First-principles data

According to HSE06, S$_{\mathrm{O}}$ in wurtzite ZnO in P6$_3$mc (charge +1, spin 1/2, about C1 symmetry, nucleus: O with 4 Zn at 1.94 to 1.99 Å, 3.28 Å from the atom with the most spin) (remark: this charge is never the stable one; not fully relaxed; probably depends on the cell's size; sensitive to the k-mesh) has an a$_{iso}$(¹⁷O) of -3.20 MHz, an anisotropic ¹⁷O hyperfine coupling constant b (A∥ = a + 2b) of -6.57 MHz, a ∫(ρ↑ − ρ↓) dV over the atom's Voronoi cell of 0.036 electrons, a s-orbital spin population in the atom's PAW sphere of 0.001 electrons and a local p-channel spin population (PAW-sphere projection) of 0.034 electrons.

According to HSE06, the Ta$_{\mathrm{Hf}}$–Ba$_{\mathrm{Hf}}$ pair in monoclinic HfO$_2$ in P2$_1$/c (charge 0, spin 1/2, about C1 symmetry, nucleus: O with 1 O at 2.04 Å and 4 Hf at 2.13 to 2.77 Å, with the most spin) (remark: this charge is never the stable one) has an a$_{iso}$(¹⁷O) of -83.7 MHz, an anisotropic ¹⁷O hyperfine coupling constant b (A∥ = a + 2b) of -87.0 MHz, a quadrupolar coupling constant χ of oxygen-17 of -7.44 MHz, an EFG asymmetry parameter η of 0.11, a ∫(ρ↑ − ρ↓) dV over the atom's Voronoi cell of 0.528 electrons and a s-orbital spin population in the atom's PAW sphere of 0.014 electrons.

According to DD-PBE0 on HSE06 geometries, the Mg$_{\mathrm{Al}}$–Mg$_{\mathrm{Al}}$ pair in theta-Al$_2$O$_3$ (charge +1, spin 3/2, on the Al site with 4 O at a mean 1.77 Å and the Al site with 6 O at a mean 1.93 Å, about C1 symmetry, nucleus: O with 3 Al at 1.78 to 1.96 Å, 4.84 Å from the atom with the most spin) has an a$_{iso}$(¹⁷O) of -16.2 MHz, an anisotropic ¹⁷O hyperfine coupling constant b (A∥ = a + 2b) of -12.6 MHz, a quadrupolar coupling constant χ of oxygen-17 of -0.94 MHz and a ∫(ρ↑ − ρ↓) dV over the atom's Voronoi cell of 0.215 electrons.

At the r²SCAN on HSE06 geometries level, the H$_{\mathrm{i}}$–Sc$_{\mathrm{Hf}}$ pair in HfZrO$_4$ in Pc (polar orthorhombic phase, Hf and Zr in alternate (001) planes, charge +1, spin 1/2, about C1 symmetry, nucleus: O with 1 Sc at 2.15 Å, 1 Hf at 2.26 Å and 1 Zr at 2.28 Å, with the most spin) (remark: in a test radical the isotropic part was over 25% off the all-electron value) shows an a$_{iso}$(¹⁷O) of -86.4 MHz and an anisotropic ¹⁷O hyperfine coupling constant b (A∥ = a + 2b) of -108 MHz.